When vacancies created by randomly removing Al atoms in RuAl [Pm-3m, No. 221] (starting from ferromagnetic order, with defects on 6% of aluminum positions, or 2.8 out of 100 sites in the crystal) is calculated with LDA on PBEsol geometries (remark: relaxed without spin), the density of states at the Fermi level is 0.84 states/(eV atom).
We ran r2SCAN on a free-standing 0.92 nm diameter [10-10] nanowire of Al3Ir [P63/mmc] (32 atoms per repeat, as Al24Ir8, 300 K, current along the wire, by projection on atomic spheres) (remark: partly reconstructed from the ideal cut) and found that its share of the ballistic conductance (on the undercoordinated atoms) is 92.0 %.
When an O atom (bonded to 2 Ga and 1 Zn; 2.77 Å from the defect) at an O vacancy (charge 0; the missing O was bonded to 2 Ga and 1 Zn; nearest metals Ga at 1.5 Å, Ga at 1.7 Å, Zn at 2.0 Å, Zn at 3.5 Å and Ga at 3.6 Å) in amorphous phase of In-Ga-Zn-O with 1:1:2 cation stoichiometry is calculated with HSE06 on r²SCAN geometries (remark: such values missed their lab check; a learned potential made the glass), the quadrupole coupling C_Q of ¹⁷O is 5.13 MHz.
When monoclinic P21/c ZrO₂ co-doped with Sc (6.25%) and W (3.12%) on the cation sublattice (fully relaxed, single Zr₂₉Sc₂WO₆₄ SQS) is calculated with HSE06, the mean static permittivity (at fixed strain) is 19.7, the lowest principal static permittivity (at fixed strain) is 16.3, the middle principal static permittivity (at fixed strain) is 20.4 and the highest principal static permittivity (at fixed strain) is 22.3.
When the reaction Ru(dmpd)2* → Ru(dmpd)* + dmpd* on Ru(0001) precovered with 1.3 dmpd per nm² (1.59 nm² cell, dmpd: 2,4-dimethylpentadienyl) is calculated with harmonic transition-state theory on rev-vdW-DF2 (remark: this method missed its lab check on clean surfaces' barriers; any barrier to entering the layer is left out; the saddle is mainly another motion than the bond's breaking; may be too fast, as any rise to the separated fragments isn't counted), the log10 of the reaction probability per collision from the gas (300 °C, if the layer doesn't block it) is -4.6.
We ran rev-vdW-DF2 on the band of the Mo-Cl stretch of Cl bonded to Mo (one mode per cell) at the reacting site after the step MoO2Cl2 → MoOCl2* + O* on bare Co(0001) (0.8 nm² cell) (remark: the product may have lower forms) and found that its mean length of the stretching bonds is 2.277 Å.
When a Cd-on-Si substitution (Cd_Si) in beta-Si₃N₄ (charge 0, spin 1, about Cs symmetry, nucleus: Cd with 4 N at 2.03 to 2.13 Å, part of the defect, 2.1 Å from the atom with the most spin) is calculated with r²SCAN on HSE06 geometries (remark: the isotropic part lacks core polarization), the isotropic ¹¹¹Cd hyperfine coupling a is 115 MHz and the axial ¹¹¹Cd hyperfine coupling b (A∥ = a + 2b) is -6.40 MHz.
We ran r²SCAN+rVV10//rev-vdW-DF2 on the reaction Si2H6* → SiH3SiH2* + H* on Si-terminated MnP-type RhSi(011) (axes b < a < c) precovered with 4.4 CH2CHCH2 per nm² (surface cell area 1.58 nm²) (remark: the same calculation in rev-vdW-DF2 missed its lab check on clean surfaces' barriers; the barrier may be too high, as the path starts above the reactants' lowest state; the layer rearranges into a higher form than its reference, and a lower one may exist; the clean surface was searched harder than the layer; the saddle is mainly another motion than the bond's breaking; it binds differently on the clean surface) and found that its energy of the transition state less that on the clean surface, both relative to the gas is 1.70 eV.
We ran HSE06 on an O atom (bonded to 2 Si at 1.64 to 1.65 Å with an angle of 144°; 2.4 Å from the defect's centre; 3.9 Å into the amorphous SiO2 from the interface) at an O vacancy (charge 0; 3.9 Å into the amorphous SiO2 from the interface) in a stack of heterostructure of SiO₂ on 4H-SiC with (11-20) substrate orientation (remark: one small model of the interface) and found that its intrinsic-atomic-orbital (IAO) charge of O (ground state) is -0.91 e.
We ran HSE06 on r²SCAN+rVV10 geometries on Y-Ta co-doped Pbcn HfO₂ (6.25 cat.% Y, 6.25 cat.% Ta) (in-plane cell vectors of the polar phase's (001) plane scaled by -2% biaxial strain, own orientation of lowest energy, one special quasi-random Hf₂₈Y₂Ta₂O₆₄ cell) (remark: not checked against measurements) and found that its energy relative to the polar Pca21 film is -48.8 meV per formula unit.
We ran HISS + one-dimensional multiphonon theory with HSE06 coupling on Bi on Si's site in Si2N2O [Cmc21] (net spin 0 μB at charge -1 and 1 μB at charge -2) (remark: it has rearranged away from the named sites; one charge is never the lowest (negative U); such values missed their lab check badly, and real capture can be far faster) and found that its direct multiphonon capture cross-section at 300 K (electron capture at charge -1) is 2e-20 cm².
We ran r2SCAN on a C–H defect pair (C_B–Hᵢ) in BN [F-43m, No. 216] (charge -2, atom: C with 1 H at 1.03 Å, 2 N at 1.47 Å and 1 B at 1.59 Å, part of the defect) and found that its Bader charge of C (ground state) is -0.03 e.
We ran r2SCAN on RuO₂ [P4₂/mnm, No. 136] (rutile structure, shear on the (010) plane in the [001] direction, remaining stresses relaxed to zero) (remark: run without spin, though a magnetic state lies lower at the highest stress) and found that its strain normal to the plane (at 21% shear strain) is 3.0 % and its strain normal to the plane (at 24.5% shear strain) is 3.9 %.
We ran RPBE//r²SCAN+rVV10 on the reaction N-GaMe2* + NH3 + NH3 → N-GaMe(NH2)* + CH4 + NH3 (co-reactant's ligand exchange; following N-H* + GaMe3 → N-GaMe2* + CH4; the grafted Ga is bonded to one N and one NH2 of the surface) on GaN(10-10), with one NH2 on each top Ga and one H on each top N (0.99 nm² cell) (remark: r2SCAN+rVV10 missed its lab check on barriers; a higher saddle may lie on the way; a lower path may exist) and found that its activation barrier (from the adsorbed state) is 1.78 eV, its transition-state energy (relative to the separated reactants) is 1.68 eV and its reverse barrier (from the adsorbed products) is 2.30 eV.
When an In atom (bonded to 6 O at 2.11 to 2.64 Å) in amorphous phase of In-Ga-Zn-O with 3:2:1 cation stoichiometry (melt-quench model no. 3, without defects) is calculated with LAK on r²SCAN geometries (remark: such values missed their lab check, which had only other elements; a learned potential made the glass), the quadrupole coupling C_Q of ¹¹⁵In is 265 MHz.
When a Hf–O defect pair (Hf_Ga–Oᵢ) in beta-Ga₂O₃ (charge 0, spin 1/2, on the Ga site with 6 O at a mean 2.00 Å, about C1 symmetry, nucleus: Ga with 5 O at 1.86 to 2.00 Å, 2.0 Å from the atom with the most spin) is calculated with PBEsol on HSE06 geometries (remark: this charge is never the stable one), the quadrupole coupling eQVzz/h of ⁶⁹Ga is 20.6 MHz and the net spin on the atom (in its Voronoi cell) is -0.006 electrons.
When vacancy-mediated migration of Ti in Os [P6₃/mmc, No. 194] (substitutional on the Os site, paired with V_Os) is calculated with r2SCAN, the Bader charge of Ti (in the lowest state) is 1.53 e, the magnetic moment of Ti (in the lowest state) is 0 μB, the relaxation volume (in the lowest state) is -2.7 Å³ and the shortest Ti-Os distance (in the lowest state) is 2.65 Å.
When the reaction ZrCp2Cl2* + SiH3* → ZrCp2Cl* + SiH3Cl* on Si-terminated ZrSi2(021) (axes c < a < b) is calculated with r²SCAN+rVV10//rev-vdW-DF2 (remark: the same calculation in rev-vdW-DF2 missed its lab check; the barrier may be far too high, as the path may not begin at the reactant's lowest pose), the activation barrier from the separately adsorbed reactants is 1.61 eV.
We ran RPBE//rev-vdW-DF2 on CH₃(ads) on (Al,Ni)-terminated NiAl(110) with CH₂CHCH₂(ads) already present at 3.2 nm⁻² (surface cell area 0.94 nm²) (remark: the same calculation in rev-vdW-DF2 missed its lab check on clean surfaces) and found that its adsorption energy (negative if bound) is -1.03 eV and its change in adsorption energy from the clean surface (positive if weaker) is 0.09 eV.
We ran RPBE//r²SCAN+rVV10 on the reaction GaCl3(g) → GaCl2* + Cl* (dissociative adsorption; GaCl2 goes to the Al atom and Cl to the N atom) at two bonded surface atoms (bare Al and bare N) on clean (11-20)-oriented AlN surface (1.07 nm² supercell) (remark: r2SCAN+rVV10 missed its lab check on barriers; other bonds change too) and found that its reverse barrier is 0.49 eV.
We ran r2SCAN on B on C's site next to Cl on C's site in 4H-SiC [P63mc] (in its lowest form at each charge) (remark: not checked against measurements) and found that its relaxation volume (charge +2, Fermi level at the valence band top) is 15.4 Å³, its relaxation volume (charge +2, Fermi level at the conduction band bottom) is 16.1 Å³, its slope of the formation energy with tensile biaxial strain in the (001) plane (charge +2, Fermi level at the valence band top) is -484 meV/%, its slope of the formation energy with tensile strain under uniaxial stress along [100] (charge +2, Fermi level at the valence band top, minimum over orientations) is -194 meV/% and its slope of the formation energy with tensile strain under uniaxial stress along [100] (charge +2, Fermi level at the valence band top, maximum over orientations) is -192 meV/%.
When a C atom (in C2H5; bonded to 2 H and C, and to Hf of the surface) of the adsorbed product of the step GaEt3 → GaEt2* + Et* on clean monoclinic HfO₂(-111) surface (areal coverage of 0.76 per square nanometer) is calculated with r²SCAN on r²SCAN+rVV10 geometries (remark: the product may have lower forms), the Bader charge of C (ground state) is -0.36 e, the Bader charge of C (with the core hole, counting its charge) is -1.15 e and the adsorbate's gain of Bader electrons with the core hole (which overstates the charge transfer) is 0.29.
We ran r2SCAN on H interstitial near the interfaces of HfO₂ on SiO₂ on Si(001) (in a-SiO₂ at a distance of 1.3 Å from interface 1, where the upper Si(001) surface meets SiO₂, attached to 1 Si when q = +1 and 1 Si when q = -1) (remark: one site in one model; shallow levels aren't counted; its rebonding leaves an atom further out short of a bond) and found that its stable charge with the Fermi level at the VBM of Si is 1 e and its stable charge with the Fermi level at the CBM of Si is -1 e.
When a single Ga adatom on Si(111), with one H on each top Si atom is calculated with transition-state theory on r²SCAN+rVV10 (remark: this method missed its lab check on barriers; may depend on the cell and k-mesh; only a scale, as the barrier is under 3 kT), the rate per path of hopping in the easiest direction (100 °C) is 1.4e+11 s⁻¹, the rate per path of hopping in the easiest direction (250 °C) is 2.9e+11 s⁻¹ and the rate per path of hopping in the easiest direction (400 °C) is 4.3e+11 s⁻¹.